crystal & system & theory & remark & electron energy at the peak of the ionization cross section [eV] \\
\hline
gaseous GaH2(SiMe3) & name: dihydrido(trimethylsilyl)gallium & binary-encounter-Bethe (BEB) theory on G0W0 levels//ωB97X-D3(BJ) & not checked against measurements & 68 \\
gaseous Zn(iBu) & name: isobutylzinc & binary-encounter-Bethe (BEB) theory on G0W0 levels//ωB97X-D3(BJ) & not checked against measurements & 74 \\
gaseous S(NMe2)2 & name: bis(dimethylamido)sulfur & binary-encounter-Bethe (BEB) theory on G0W0 levels//ωB97X-D3(BJ) & not checked against measurements & 72 \\
gaseous Htriaz & name: 1,3-diisopropyltriazene & binary-encounter-Bethe (BEB) theory on G0W0 levels//ωB97X-D3(BJ) & not checked against measurements & 76 \\
gaseous SiHF3 & name: trifluorosilane & binary-encounter-Bethe (BEB) theory on G0W0 levels//ωB97X-D3(BJ) & not checked against measurements & 110 \\
gaseous SnMe2(vinyl) & name: dimethyl(vinyl)tin & binary-encounter-Bethe (BEB) theory on G0W0 levels//ωB97X-D3(BJ) & not checked against measurements & 64 \\
gaseous CHClBrI & name: bromochloroiodomethane & binary-encounter-Bethe (BEB) theory on G0W0 levels//ωB97X-D3(BJ) & not checked against measurements & 62 \\
gaseous ZnH(OH) & name: hydrido(hydroxo)zinc & binary-encounter-Bethe (BEB) theory on G0W0 levels//ωB97X-D3(BJ) & not checked against measurements & 100 \\
gaseous [LiI]2 & name: lithium iodide dimer & binary-encounter-Bethe (BEB) theory on G0W0 levels//ωB97X-D3(BJ) & not checked against measurements & 48 \\
gaseous GeH3I & name: iodogermane & binary-encounter-Bethe (BEB) theory on G0W0 levels//ωB97X-D3(BJ) & not checked against measurements & 54 \\
gaseous Al(Me-amd) & name: (N,N'-dimethylacetamidinato)aluminium & binary-encounter-Bethe (BEB) theory on G0W0 levels//ωB97X-D3(BJ) & not checked against measurements & 68 \\
gaseous TeH(NMe2) & name: (dimethylamido)hydridotellurium & binary-encounter-Bethe (BEB) theory on G0W0 levels//ωB97X-D3(BJ) & not checked against measurements & 64 \\
gaseous Sb(vinyl) & name: vinylantimony & binary-encounter-Bethe (BEB) theory on G0W0 levels//ωB97X-D3(BJ) & not checked against measurements & 58 \\
gaseous AsCl2(NEtMe) & name: dichloro(ethylmethylamino)arsine & binary-encounter-Bethe (BEB) theory on G0W0 levels//ωB97X-D3(BJ) & not checked against measurements & 70 \\
gaseous InCl2(OtBu) & name: (tert-butoxo)dichloroindium & binary-encounter-Bethe (BEB) theory on G0W0 levels//ωB97X-D3(BJ) & not checked against measurements & 76 \\
gaseous Bi(SiH3)3 & name: tris(silyl)bismuth & binary-encounter-Bethe (BEB) theory on G0W0 levels//ωB97X-D3(BJ) & not checked against measurements & 54 \\